Computed values

Formula	Symmetry	Functional	Remark	Result
orthorhombic YbAlAsO	Pmc21	r2SCAN shifted to the HSE06 gap	-	calculated onset above band gap 0.12 eV; onset of direct absorption at 10 per μm 1.51 eV; direct absorption at 589 nm 28 per μm; efficiency of an ideal solar cell 0.5 μm thick by direct absorption 29.3 %
orthorhombic Ca3TaAs3O	Pnma	r2SCAN shifted to the HSE06 gap	-	calculated onset above band gap 0.11 eV; onset of direct absorption at 10 per μm 2.28 eV; direct absorption at 589 nm 2.2 per μm; efficiency of an ideal solar cell 0.5 μm thick by direct absorption 21.3 %
orthorhombic FeSeS	Pmn21	r2SCAN shifted to the HSE06 gap	-	calculated onset above band gap 0.43 eV; onset of direct absorption at 10 per μm 2.37 eV; direct absorption at 589 nm 0.00 per μm; efficiency of an ideal solar cell 0.5 μm thick by direct absorption 12.7 %
Cs2Cu2HfS4	C2/m	r2SCAN shifted to the HSE06 gap	-	calculated onset above band gap 0.84 eV; onset of direct absorption at 10 per μm 2.80 eV; direct absorption at 589 nm 3.0 per μm; efficiency of an ideal solar cell 0.5 μm thick by direct absorption 16.9 %
trigonal Ba3BiFe2O8	P-3m1	r2SCAN+U shifted to the HSE06 gap	-	calculated onset above band gap 0.25 eV; onset of direct absorption at 10 per μm 1.90 eV; direct absorption at 589 nm 15 per μm; efficiency of an ideal solar cell 0.5 μm thick by direct absorption 23.6 %
tetragonal NaVN2	I-42d	r2SCAN shifted to the HSE06 gap	-	calculated onset above band gap 0.12 eV; onset of direct absorption at 10 per μm 2.69 eV; direct absorption at 589 nm 0.00 per μm; efficiency of an ideal solar cell 0.5 μm thick by direct absorption 10.8 %
triclinic Fe6Ti4O15	P-1	r2SCAN+U shifted to the HSE06 gap	-	calculated onset above band gap 0.04 eV; onset of direct absorption at 10 per μm 3.19 eV; direct absorption at 589 nm 1.5 per μm; efficiency of an ideal solar cell 0.5 μm thick by direct absorption 30.1 %
PtGeS4	C2/m	r2SCAN+rVV10 shifted to the HSE06 gap	-	calculated onset above band gap 0.30 eV; onset of direct absorption at 10 per μm 2.38 eV; direct absorption at 589 nm 0.00 per μm; efficiency of an ideal solar cell 0.5 μm thick by direct absorption 14.8 %
monoclinic Cs2Tb6N2Te7	C2/m	r2SCAN+rVV10 shifted to the HSE06 gap	4f levels left out	calculated onset above band gap 0.38 eV; onset of direct absorption at 10 per μm 2.80 eV; direct absorption at 589 nm 8.4 per μm; efficiency of an ideal solar cell 0.5 μm thick by direct absorption 21.8 %
monoclinic Ba4SbAsCl2	P2/m	r2SCAN+rVV10 shifted to the HSE06 gap	-	calculated onset above band gap 0.14 eV; onset of direct absorption at 10 per μm 2.04 eV; direct absorption at 589 nm 10 per μm; efficiency of an ideal solar cell 0.5 μm thick by direct absorption 29.8 %
triclinic Sr2CoIrO6	P-1	r2SCAN+U shifted to the HSE06 gap	-	calculated onset above band gap 0.22 eV; onset of direct absorption at 10 per μm 1.71 eV; direct absorption at 589 nm 43 per μm; efficiency of an ideal solar cell 0.5 μm thick by direct absorption 26.9 %
tetragonal bismuth oxytelluride	I4/mmm	r2SCAN shifted to the HSE06 gap	-	calculated onset above band gap 1.38 eV; onset of direct absorption at 10 per μm 1.91 eV; direct absorption at 589 nm 18 per μm; efficiency of an ideal solar cell 0.5 μm thick by direct absorption 1.2 %
orthorhombic MnF5	Pnma	r2SCAN+U+rVV10 shifted to the HSE06 gap	-	calculated onset above band gap 0.01 eV; onset of direct absorption at 10 per μm 2.24 eV; direct absorption at 589 nm 0.00 per μm; efficiency of an ideal solar cell 0.5 μm thick by direct absorption 19.0 %
rhombohedral CoGeTe3	R-3	r2SCAN+rVV10 shifted to the HSE06 gap	-	calculated onset above band gap 0.56 eV; onset of direct absorption at 10 per μm 1.44 eV; direct absorption at 589 nm 31 per μm; efficiency of an ideal solar cell 0.5 μm thick by direct absorption 14.1 %
tetragonal Cs2PtBr4	P4/mmm	r2SCAN shifted to the HSE06 gap+SOC	-	calculated onset above band gap 1.59 eV; onset of direct absorption at 10 per μm 4.66 eV; direct absorption at 589 nm 0.00 per μm; efficiency of an ideal solar cell 0.5 μm thick by direct absorption 0.3 %
orthorhombic Na3BaSr2Bi3	Amm2	r2SCAN shifted to the HSE06 gap+SOC	-	calculated onset above band gap 0.22 eV; onset of direct absorption at 10 per μm 1.56 eV; direct absorption at 589 nm 28 per μm; efficiency of an ideal solar cell 0.5 μm thick by direct absorption 11.1 %
tetragonal ordered Hg0.5Zn0.5Se	P-4m2	r2SCAN+rVV10 shifted to the HSE06 gap	-	calculated onset above band gap 0.03 eV; onset of direct absorption at 10 per μm 2.45 eV; direct absorption at 589 nm 7.8 per μm; efficiency of an ideal solar cell 0.5 μm thick by direct absorption 28.4 %
Sr3FeNb2O9	P-1	r2SCAN+U shifted to the HSE06 gap	-	calculated onset above band gap 0.41 eV; onset of direct absorption at 10 per μm 4.37 eV; direct absorption at 589 nm 2.1 per μm; efficiency of an ideal solar cell 0.5 μm thick by direct absorption 18.3 %
KCd4SbP2	R-3m	r2SCAN+rVV10 shifted to the HSE06 gap	-	calculated onset above band gap 0.96 eV; onset of direct absorption at 10 per μm 1.71 eV; direct absorption at 589 nm 36 per μm; efficiency of an ideal solar cell 0.5 μm thick by direct absorption 6.9 %
monoclinic SrMnHfN3	P21/m	r2SCAN shifted to the HSE06 gap	-	calculated onset above band gap 0.84 eV; onset of direct absorption at 10 per μm 2.17 eV; efficiency of an ideal solar cell 0.5 μm thick by direct absorption 15.6 %
C9H11N3O2S	P-1	r2SCAN+rVV10 shifted to the HSE06 gap	-	calculated onset above band gap 0.04 eV; onset of direct absorption at 10 per μm 3.31 eV; direct absorption at 589 nm 0.00 per μm; efficiency of an ideal solar cell 0.5 μm thick by direct absorption 2.2 %
monoclinic AuIrSe4	P2/m	r2SCAN shifted to the HSE06 gap	-	calculated onset above band gap 0.66 eV; onset of direct absorption at 10 per μm 1.49 eV; direct absorption at 589 nm 30 per μm; efficiency of an ideal solar cell 0.5 μm thick by direct absorption 12.0 %
monoclinic Rb3Sr2USe6	C2/m	r2SCAN+rVV10 shifted to the HSE06 gap	-	calculated onset above band gap 0.30 eV; onset of direct absorption at 10 per μm 2.84 eV; direct absorption at 589 nm 0.00 per μm; efficiency of an ideal solar cell 0.5 μm thick by direct absorption 9.7 %
orthorhombic Ho3InS6	Pnnm	r2SCAN shifted to the HSE06 gap	4f levels left out	calculated onset above band gap 0.64 eV; onset of direct absorption at 10 per μm 3.43 eV; direct absorption at 589 nm 0.21 per μm; efficiency of an ideal solar cell 0.5 μm thick by direct absorption 12.4 %
Y2S3	Pnma	r2SCAN shifted to the HSE06 gap	-	calculated onset above band gap 0.69 eV; onset of direct absorption at 10 per μm 2.90 eV; direct absorption at 589 nm 0.85 per μm; efficiency of an ideal solar cell 0.5 μm thick by direct absorption 13.7 %
K2PtICl3	Amm2	r2SCAN+rVV10 shifted to the HSE06 gap	-	calculated onset above band gap 1.28 eV; onset of direct absorption at 10 per μm 4.04 eV; direct absorption at 589 nm 0.00 per μm; efficiency of an ideal solar cell 0.5 μm thick by direct absorption 1.6 %
GdRuO4	P-1	r2SCAN shifted to the HSE06 gap	-	calculated onset above band gap 0.15 eV; onset of direct absorption at 10 per μm 2.27 eV; direct absorption at 589 nm 1.9 per μm; efficiency of an ideal solar cell 0.5 μm thick by direct absorption 21.2 %
tetragonal Cu6Fe2SnS8	P-4m2	r2SCAN shifted to the HSE06 gap	-	calculated onset above band gap 0.33 eV; onset of direct absorption at 10 per μm 1.55 eV; direct absorption at 589 nm 52 per μm; efficiency of an ideal solar cell 0.5 μm thick by direct absorption 23.5 %
AgS2O6Cl2	P-1	r2SCAN+rVV10 shifted to the HSE06 gap	-	calculated onset above band gap 0.06 eV; onset of direct absorption at 10 per μm 2.18 eV; direct absorption at 589 nm 0.00 per μm; efficiency of an ideal solar cell 0.5 μm thick by direct absorption 18.0 %
monoclinic CaYAuTe3	P21/m	r2SCAN+rVV10 shifted to the HSE06 gap	-	calculated onset above band gap 0.11 eV; onset of direct absorption at 10 per μm 2.33 eV; direct absorption at 589 nm 5.8 per μm; efficiency of an ideal solar cell 0.5 μm thick by direct absorption 19.5 %
Sr3LaMn2W2O12	P1	r2SCAN+U shifted to the HSE06 gap	-	calculated onset above band gap 0.15 eV; onset of direct absorption at 10 per μm 3.87 eV; direct absorption at 589 nm 1.9 per μm; efficiency of an ideal solar cell 0.5 μm thick by direct absorption 24.9 %
AgHgNiF6	C2/c	r2SCAN+U shifted to the HSE06 gap	-	calculated onset above band gap 0.09 eV; onset of direct absorption at 10 per μm 2.65 eV; direct absorption at 589 nm 0.00 per μm; efficiency of an ideal solar cell 0.5 μm thick by direct absorption 14.7 %